First-principles data

| crystal | space group | system | experiment | theory | remark | conduction-band effective mass [m_e] |
|---|---|---|---|---|---|---|
| W<sub>2</sub>Mo<sub>2</sub>STe<sub>7</sub> | Pm, no. 6 | +2% uniaxial strain along [100], other dimensions held | - | rev-vdW-DF2 | - | 0.66 |
| SrCa<sub>2</sub>F<sub>6</sub> | I4/mmm, no. 139 | +2% biaxial strain in the (001) plane | - | DFT-PBE | - | 0.55 |
| GaSc<sub>2</sub>BN<sub>4</sub> | P3m1, no. 156 | - | - | DFT-PBEsol | - | 0.27 |
| Sc<sub>2</sub>HfO<sub>5</sub> | Cmc2<sub>1</sub>, no. 36 | -2.4% uniaxial strain along [100] | - | WC | doubtful | 1.75 |
| CsMgBi | P4/nmm, no. 129 | - | - | DFT (LDA) | - | 0.08 |
| ordered GaP<sub>0.5</sub>As<sub>0.5</sub> | Cmm2, no. 35 | -2% uniaxial strain along [100] | - | DFT (LDA) | doubtful | 0.07 |
| ordered Sn<sub>0.5</sub>Ge<sub>2.5</sub>N<sub>4</sub> | F-43m, no. 216 | -0.8% uniaxial strain along [001] | - | GLLB-SC | - | 0.16 |
| WSeS | - | 2D sheet | - | GFN1-xTB (tight binding) | - | 0.43 |
| LaCuTi<sub>2</sub>O<sub>6</sub> | P4/mmm, no. 123 | - | - | DFT-PBEsol | - | 0.57 |
| In<sub>3</sub>GaAl<sub>4</sub>O<sub>12</sub> | R3, no. 146 | - | - | DFT-PBEsol | - | 0.29 |
| ordered Cs<sub>0.5</sub>Rb<sub>0.5</sub>Cl | P-3m1, no. 164 | - | - | DFT-PBE | - | 0.42 |
| CuPt-ordered In<sub>0.5</sub>Ga<sub>0.5</sub>P | - | - | In0.5Ga0.5P (partially ordered, R3m): electron mass = 0.08 m_e (film, from linear shift of interface free-electron to acceptor line in GaAs/In0.5Ga0.5P heterostructure, magneto-photoluminescence) | GLLB-SC | - | 0.12 |
| wurtzite H<sub>4</sub>NF | - | - | - | r2SCAN+D4 | - | 0.63 |
| Ti<sub>2</sub>N<sub>2</sub>O | Cmc2<sub>1</sub>, no. 36 | -1% uniaxial strain along [001] | - | DFT-PBE | - | 0.96 |
| Ba<sub>2</sub>ZrSnO<sub>6</sub> | P4/mmm, no. 123 | - | - | DFT-PBE | - | 0.30 |
| ordered W<sub>0.75</sub>Mo<sub>0.25</sub>Te<sub>2</sub> | P-6m2, no. 187 | +1.5% biaxial strain in the (0001) plane | - | rev-vdW-DF2 | doubtful | 0.81 |
| SnGe<sub>2</sub>SiO<sub>8</sub> | C2/m, no. 12 | +1% biaxial strain in the (001) plane, other dimensions held | - | DFT-r2SCAN | - | 0.27 |
| Ta<sub>3</sub>VO<sub>10</sub> | Pm, no. 6 | - | - | DFT-PBEsol | doubtful | 2.92 |
| ordered W<sub>0.5</sub>Mo<sub>0.5</sub>Se<sub>2</sub> | - | 2D sheet, +1% biaxial strain in its plane | - | DFT-PBEsol | - | 0.42 |
| CdTeMoO<sub>6</sub> | P-42<sub>1</sub>m, no. 113 | -2.4% biaxial strain in the (001) plane | - | rev-vdW-DF2 | - | 1.46 |
| SrCaAsI | Pmm2, no. 25 | -0.5% biaxial strain in the (001) plane | - | optB88-vdW | - | 0.27 |
| ScGaAl<sub>2</sub>N<sub>4</sub> | Cm, no. 8 | at 10 GPa | - | MS2 | - | 0.29 |
| K2LaScTe4 | C2/m | - | - | DFT-PBE | doubtful | 0.61 |
| MoSSe | Cm | +0.5% biaxial strain in the (100) plane | - | PBE+D3(BJ) | doubtful | 0.62 |
| BaSr<sub>2</sub>Ti<sub>3</sub>O<sub>9</sub> | P4/mmm, no. 123 | -1.5% uniaxial strain along [110] | - | DFT (LDA) | - | 0.52 |
| AlBN<sub>2</sub> | Pmm2, no. 25 | at 4 GPa | - | r2SCAN+D3(BJ) | - | 0.46 |
| Ba<sub>2</sub>TiSnO<sub>6</sub> | P4/mmm, no. 123 | +2.4% uniaxial strain along [001] | - | SCAN | - | 0.39 |
| ordered In<sub>0.25</sub>Al<sub>0.75</sub>N | Cm, no. 8 | +0.5% uniaxial strain along [001] | - | PBE+D3(BJ) | - | 0.24 |
| LiAgF<sub>4</sub> | P2<sub>1</sub>/c, no. 14 | +4.5% uniaxial strain along [100] | - | DFT-r2SCAN | doubtful | 3.63 |
| Lu<sub>4</sub>AlNbO<sub>10</sub> | Cc, no. 9 | -3.6% biaxial strain in the (100) plane, other dimensions held | - | DFT-PBE | doubtful | 4.79 |
| SnTi<sub>3</sub>N<sub>4</sub>Cl<sub>4</sub> | Cmm2, no. 35 | - | - | PBE+D3(BJ) | doubtful | 0.68 |
| LaLuAl<sub>2</sub>O<sub>6</sub> | P4/mmm, no. 123 | at 4.5 GPa | - | DFT-PBEsol | - | 0.49 |